DFT results

According to PBE, Al₆As₃P₂Sb [Cm, #8] has an excess enthalpy over a mechanical mixture of Cm Al₃PAs₂ and Cm Al₃PSb₂ of 14.37 meV atom⁻¹.
At the PBEsol level, Al₆AsP₂Sb₃ [Cm, #8] (remark: doubtful: it includes the strain energy of another functional's geometry) shows an excess enthalpy over a mechanical mixture of Cm Al₃PAs₂ and Cm Al₃PSb₂ of 7.730 meV atom⁻¹.